Calculated properties

harmonic transition-state theory on RPBE//rev-vdW-DF2 run on the reaction AlH2(Cp)* → AlH(Cp)* + H* on Al-terminated NiAl(100) (remark: an adsorbate's ring lies on the surface, and has nearly left its metal) finished: log₁₀ of the forward rate constant kf (s⁻¹) at 200 °C = 6.9, log₁₀ of the forward rate constant kf (s⁻¹) at 300 °C = 8.1, log₁₀ of the forward rate constant kf (s⁻¹) at 400 °C = 8.9, base-10 logarithm of the per-site reverse rate constant in s⁻¹ at 300 °C and unit coverages = 6.8
RPBE at r²SCAN's lattice run on diamond (carbon), interstitial C adjacent to Si on a lattice site, charge +1, C1 but nearly Cs symmetry, local vibrational mode: the 2nd highest of 3 finished: harmonic vibrational frequency = 1621 cm-1
rev-vdW-DF2 run on Si(110), with one H on each top Si atom, ordered monolayer of the alkene C14H28 (Si-H* + R-CH=CH2 → Si-CH2CH2R*, R = dodecyl), 4.79 molecules per nm², 2 per cell (remark: this kind of calculation missed its lab check) finished: monolayer thickness d between the uppermost atoms of the uncoated substrate and of the molecules, neglecting H = 15.6 Å
r²SCAN+rVV10 run on (001)-oriented tetragonal SrTiO₃ with a clean SrO-terminated surface, etch step SOCl2(g) → Cl (on 4 Sr) + SOCl (on 1 O and 3 Sr), with the surface's Ti-O, Sr-O, Sr-O and Sr-O parted (SOCl2 breaking its S-Cl bond), simulation cell with a 1.21 nm² cross-section parallel to the surface (remark: not checked against measurements) finished: energy of the product relative to the separated reactants = -5.02 eV
rev-vdW-DF2 run on Al on W's site beside a vacancy of Se in free-standing monolayer 2H-WSe2 (remark: such values missed their lab check) finished: (1+/0) thermodynamic transition level above the valence band edge = 0.01 eV, (1+/0) thermodynamic transition level below the conduction band edge = 1.59 eV, charge-state transition energy E(+1/0) on the absolute vacuum scale = -5.30 eV, (0/1−) thermodynamic transition level above the valence band edge = 0.85 eV, (0/1−) thermodynamic transition level below the conduction band edge = 0.75 eV, charge-state transition energy E(0/-1) on the absolute vacuum scale = -4.46 eV
r²SCAN on PBEsol geometries run on tungsten (W) (Im3̄m), random distribution of Ag on the W sublattice, concentration of 6.0 per 100 host sites finished: approx. W share of PDOS(EF) = 96 %, approx. Ag share of PDOS(EF) = 4 %
ωB97X-D3(BJ) run on gaseous TePh2⁺, doublet, cation of: diphenyltellurium finished: Te–C distance (center to ligand) = 2.050 Å, ∠C–Te–C = 101 deg
r²SCAN+rVV10 run on hexagonal La₂O₃, clean (0001) surface, etch step *La + *OH + HF(g) → *La-F + H2O(g) (HF turning OH into H2O; once the site has reacted with 1 HF), computational cell spanning 1.20 nm² in the surface plane (remark: not checked against measurements) finished: net energy change from isolated reactants to isolated products = -0.74 eV
r²SCAN on HSE06 geometries run on wurtzite gallium(III) nitride, Rh-on-Ga substitution, charge 0, spin 1, about C3v symmetry, nucleus: Ga with 4 N at 1.92 to 1.95 Å, 3.22 Å from the atom with the most spin, mean of 6 alike (remark: the isotropic part lacks core polarization; in a test radical the isotropic part was over 25% off the all-electron value) finished: Fermi contact term for ⁶⁹Ga = 3.61 MHz, ⁶⁹Ga anisotropic hyperfine parameter b (A∥ = a + 2b) = -1.17 MHz
RPBE on r²SCAN geometries run on substitutional germanium on an zirconium site in a-ZrB₂, mean of the per-site values (remark: not checked against measurements; a learned potential made the glass; some hops end in hardly any well; sites were chosen for an easy hop of the host's atom) finished: Em into a neighbouring V_Zr = 0.47 eV
rev-vdW-DF2 run on an adatom of In on free-standing monolayer 1T-PtS2 finished: equilibrium charge state at midgap = 1 e
HSE06 at r²SCAN's lattice run on 4H-silicon carbide, Ti-on-Si substitution adjacent to Si on the C site, 4H polytype, charge +3, Cs symmetry, local vibrational mode: the 3rd highest of 6, mostly of atoms other than the defect's Si, in a phonon gap (remark: its lab check passed, but had no case like this; the ground state's spin is unsure) finished: harmonic vibrational frequency = 690 cm-1